PET-OMAD-S (machine-learned potential) predicts that Zn7BeSe7Te [P3m1, No. 156] has a modulus of rigidity (Hill average) of 28.50 GPa, a VRH-averaged elastic modulus E of 74.19 GPa, a C11 of 100.2 GPa, a C12 of 46.61 GPa, a C13 of 35.69 GPa and a C33 of 125.0 GPa.

MACE-MPA-0 (machine-learned potential) gives MgNiC2O6 [R-3] a modulus of rigidity (Hill average) of 66.60 GPa, a VRH-averaged elastic modulus E of 167.3 GPa, a C11 of 257.2 GPa, a C12 of 77.42 GPa, a C13 of 58.69 GPa and a C33 of 158.9 GPa.

DFT-LDA predicts that LiNbRuSi [F-43m, No. 216] has a modulus of rigidity (Hill average) of 97.85 GPa, a VRH-averaged elastic modulus E of 252.7 GPa, a C11 of 282.9 GPa, a C12 of 161.1 GPa and a C44 of 134.4 GPa.

MACE-MPA-0 (machine-learned potential) predicts that HfV6P4 [P-6m2, No. 187] (lattice fixed to that of HfCr6P4) has a modulus of rigidity (Hill average) of 117.4 GPa, a VRH-averaged elastic modulus E of 314.7 GPa, a C11 of 483.6 GPa, a C12 of 295.6 GPa, a C13 of 253.6 GPa and a C33 of 415.1 GPa.

PET-MAD-S 1.6 (machine-learned potential) predicts that La3O4At [P4/mmm] has a modulus of rigidity (Hill average) of 30.49 GPa, a VRH-averaged elastic modulus E of 76.12 GPa, a C11 of 121.8 GPa, a C12 of 51.11 GPa, a C13 of 23.07 GPa and a C33 of 58.21 GPa.

PET-OMat-S (machine-learned potential) predicts that TiMnPt2 [P4/mmm] has a modulus of rigidity (Hill average) of 112.9 GPa, a VRH-averaged elastic modulus E of 281.5 GPa, a C11 of 256.6 GPa, a C12 of 119.3 GPa, a C13 of 141.2 GPa and a C33 of 397.1 GPa.

PET-OMat-S (machine-learned potential) gives SrLi2Au2Al2 [R-3m, No. 166] (lattice fixed to that of SrMg2Au2Al2) a modulus of rigidity (Hill average) of 12.14 GPa, a VRH-averaged elastic modulus E of 30.95 GPa, a C11 of 73.31 GPa, a C12 of 38.55 GPa, a C13 of 9.77 GPa and a C33 of 15.55 GPa.

MACE-MPA-0 (machine-learned potential) gives EuPtAl2 [Cmcm, No. 63] a modulus of rigidity (Hill average) of 38.93 GPa, a VRH-averaged elastic modulus E of 99.20 GPa, a ν (Hill average) of 0.274, an aggregate compressional wave velocity V_P of 3.929 km s⁻¹, a transverse elastic wave velocity in the polycrystal of 2.192 km s⁻¹ and a Debye temperature derived from elastic moduli of 265.3 K.

PET-MAD-S 1.6 (machine-learned potential) predicts that InAl2GaAs2Bi2 [Cm, No. 8] has a modulus of rigidity (Hill average) of 27.07 GPa, a VRH-averaged elastic modulus E of 68.97 GPa, a ν (Hill average) of 0.274, an aggregate compressional wave velocity V_P of 3.857 km s⁻¹, a transverse elastic wave velocity in the polycrystal of 2.153 km s⁻¹ and a Debye temperature derived from elastic moduli of 233.2 K.

MACE-MPA-0 (machine-learned potential) predicts that Zr3PtNiAgAl3 [P-62c, No. 190] has a modulus of rigidity (Hill average) of 43.00 GPa, a VRH-averaged elastic modulus E of 116.4 GPa, a highest Γ-point phonon frequency of the simulation cell of 324.1 1/cm, a ΔE relative to the P-6 configuration of 5.679 meV atom⁻¹, a ν (Hill average) of 0.354 and an aggregate compressional wave velocity V_P of 5.030 km s⁻¹.

MACE-MPA-0 (machine-learned potential) gives FeCo3Ni12 [P4/mmm, No. 123] a modulus of rigidity (Hill average) of 106.8 GPa, a VRH-averaged elastic modulus E of 275.4 GPa, a C11 of 312.1 GPa, a C12 of 170.0 GPa, a C13 of 171.0 GPa and a C33 of 313.7 GPa.

DFT (PBEsol) gives RbAgC2 [P42/mmc] a modulus of rigidity (Hill average) of 12.42 GPa, a VRH-averaged elastic modulus E of 32.16 GPa, a C11 of 160.4 GPa, a C12 of 4.22 GPa and a C13 of 5.82 GPa.